We ran PBEsol on Ni7GaP2 in I4/mmm, no. 139 and found that its N(E) within ~0.4 eV of EF is 0.536 states/eV per atom.